When zirconium replacing lanthanum complexed with a missing oxygen atom in hexagonal lanthanum(III) oxide (charge +2, spin 1/2, on the O site with 4 La at a mean 2.39 Å, about C3v symmetry, nucleus: O with 1 Zr at 2.14 Å and 3 La at 2.40 to 2.49 Å, 2.4 Å from the atom with the most spin, mean of 3 alike) is calculated with hybrid DFT (HSE06), the isotropic hyperfine parameter a for ¹⁷O is -4.09 MHz, the ¹⁷O anisotropic hfi parameter (A∥ − a)/2 is -1.33 MHz, the ¹⁷O C$_{Q}$ is -0.76 MHz, the η$_{Q}$ is 0.48, the spin-up minus spin-down electron count in the atom's Voronoi cell is 0.042 electrons and the local p-channel spin population (PAW-sphere projection) is 0.003 electrons.
When Al on Ge's site next to Al on Ge's site in α-quartz GeO2 (space group P3121) (charge -1, spin 1/2, about C1 symmetry, nucleus: Ge with 4 O at 1.70 to 1.75 Å, 3.66 Å from the atom with the most spin) is calculated with r2SCAN on HSE06 geometries (remark: the isotropic part lacks core polarization), the ⁷³Ge Fermi contact hyperfine interaction is 1.51 MHz and the uniaxial part (A∥ − A$_{iso}$)/2 of the Ge-73 hyperfine tensor is -0.09 MHz.
We ran DD-PBE0 on HSE06 geometries on carbon replacing oxygen complexed with copper in an interstitial position in alpha-quartz silicon dioxide (space group P3$_{2}$21, No. 154) (charge +2, spin 1/2, about C1 symmetry, nucleus: Cu with 2 O at 1.86 to 1.89 Å and 1 C at 2.11 Å, part of the defect, 2.11 Å from the atom with the most spin) (remark: transition-metal guests' couplings missed their lab check; may be spin-contaminated; much of the isotropic part may be the PAW potential's error; the orbital term is left out, and may be large) and found that its ⁶³Cu isotropic hyperfine constant is 512 MHz.
We ran RPBE//rev-vdW-DF2 on the reaction Si$_{3}$H$_{8}$* → SiH$_{3}$SiHSiH$_{3}$* + H* on Ni/Si-terminated NiSi(111) precovered with 1.9 (EtCp) per nm² (1.54 nm² of surface per periodic cell) (remark: the reactant is unbound in this method, so this means little) and found that its transition-state energy relative to the adsorbed reactant is 0.09 eV.
We ran hybrid DFT (HSE06) on W on Zn's site in zinc-blende ZnS (space group F-43m) and found that its shortest W–S separation, defect charge +2 is 2.30 angstrom, its off-center displacement of W (charge state +2) is 0.04 angstrom, its shortest W–S separation, defect charge 0 is 2.32 angstrom, its off-center displacement of W (charge state 0) is 0.00 angstrom, its shortest W–S separation, defect charge -1 is 2.40 angstrom and its off-center displacement of W (charge state -1) is 0.27 angstrom.
We ran hybrid DFT (HSE06) on calcium replacing gallium complexed with zinc replacing gallium in beta-gallia (net charge -1, electron spin 1/2, host Ga sites with 4 bonds to O averaging 1.84 Å and 6 averaging 2.00 Å, symmetry close to C1) and found that its total spin population on the Ca atoms is 0.00 electrons, its total spin population on the Ga atoms is -0.01 electrons, its total spin population on the O atoms is 1.01 electrons and its total spin population on the Zn atoms is 0.01 electrons.
We ran HISS on an O vacancy near the interface of HfO$_{2}$/SiO$_{2}$ on the (110) surface of Si (first SiO$_{2}$/HfO$_{2}$ interface (no. 2), 0.3 Å into the amorphous SiO$_{2}$, site bonded to 1 Hf + 1 Si) (remark: one site in one model; one charge is only metastable; includes a wider rearrangement of the stack; not converged with the cell's size; the same calculation in HSE06 missed its lab check) and found that its (+2/+1) charge transition level above the Si VBM is 2.22 eV and its (+2/0) charge transition level above the Si VBM is 1.48 eV.
We ran r2SCAN ΔSCF on an O atom (neighbours Zn at 1.92 Å (which has 4 O), Zn at 2.02 Å (5 O), In at 2.15 Å (5 O), In at 2.23 Å (6 O)) in amorphous indium zinc oxide with an atomic In:Zn ratio of 2:1 (pristine, quenched model 7) (remark: not checked against measurements; a learned potential made the glass) and found that its core-electron binding energy shift ΔCEBE of O 1s from the O mean in the defect-free film is 0.38 eV.
We ran LAK on r2SCAN+rVV10 geometries on 2H-phase MoSe$_{2}$ (P63/mmc) with 1% Sb-for-Se substitution (dopant concentration 3.2×10²⁰ cm⁻³) (layered bulk, neutral dopants in a periodic supercell, undoped r2SCAN+rVV10 lattice parameters, without SOC) (remark: the same calculation in HSE06 missed its lab check) and found that its calculated ΔE$_{g}$ on doping (host-like band edges) is -0.032 eV.
When TiO$_{2}$:La,Cl (rutile, 1 La_Ti + 1 Cl_O in 16 f.u.) (stress-free monoclinic cell (Cm), most stable ordering examined, axes of the rutile prototype with a ≤ b, constant-strain values for one domain at 0 K) is calculated with r2SCAN+rVV10 with PBEsol's Born charges and ε∞ (remark: this method missed its lab check; the rutile cell can't hold a distortion that may lower it; a very soft mode makes the permittivity uncertain along one axis; functionals disagree on whether it's polar; the cell is polar, so this may be a frozen ferroelectric's response; its symmetry isn't settled; undoped rutile TiO2 comes out much too soft), the minimum principal static relative permittivity is 37.0, the intermediate principal static dielectric constant is 107 and the lower bound on the highest principal static permittivity is 200.
When the fourth transition state in the aqueous cleavage of the Sc-O bond of ScF2(H2O)-OSc(OH)2(H2O) (a cluster model of Sc2O3) by H2O2 (keeping its O-O bond) (3 further explicit waters, etchant at 1 mol/L, a path on which the metal first binds the new group; at this point: Sc-O breaks) is calculated with B3LYP-D4/C-PCM, the Sc–O distance to the leaving group is 3.039 angstrom and the magnitude of the imaginary wavenumber is 94 cm⁻¹.
When a near-interface V_O–N defect in an a-Al$_{2}$O$_{3}$/ML WSe$_{2}$ stack (1.7 Å deep in a-Al$_{2}$O$_{3}$, measured from interface 1) is calculated with TASK (remark: one site in one model; one charge is only metastable; the same calculation in HSE06 missed its lab check), the (+1/0) charge transition level above the VBM of monolayer WSe$_{2}$ is -0.88 eV and the (0/-1) charge transition level above the VBM of monolayer WSe$_{2}$ is -0.48 eV.
When indium replacing silicon in ruthenium monosilicide (space group Pm$\bar{3}$m, No. 221) is calculated with PBEsol on r2SCAN geometries (remark: not checked against measurements), the heat of solution of indium (references: bulk In and bulk Si) is 2.18 eV.
We ran PBEsol on rescaled r2SCAN geometries on O bound to a monovacancy in rhenium (space group P6$_{3}$/mmc, No. 194) (vacancies in thermal equilibrium, O$_{2}$ partial pressure of 1 bar, neglecting compound formation) (remark: not checked against measurements) and found that its log₁₀ c$_{eq}$ (dissolved O atoms per host atom, T = 100 °C) is -22.2, its log₁₀ c$_{eq}$ (dissolved O atoms per host atom, T = 400 °C) is -14.3 and its log₁₀ c$_{eq}$ (dissolved O atoms per host atom, T = 800 °C) is -10.6.
When an O atom (bonded to 3 In at 2.05 to 2.26 Å) in a-InGaZnO (In:Ga:Zn = 5:1:3) (pristine, quenched model 5) is calculated with r2SCAN with semicore states (remark: such values missed their lab check; a learned potential made the glass), the ¹⁷O quadrupolar coupling constant C_Q is 4.76 MHz.
We ran r2SCAN ΔSCF on r2SCAN+rVV10 geometries on a C atom (bonded to H and 2 C, and to Ir of the surface; one of 4 alike) of intact adsorbed CoCp2 on adsorbate-free Ir (111) facet (at a coverage of 0.98/nm²) (remark: its lab check passed, but had no case like this; partly dissociated, with a bond stretched by over 18%; may be in another magnetic state) and found that its E$_{B}$(C 1s) (E$_{F}$ = 0, calibrated to one experimental line) is 283.62 eV.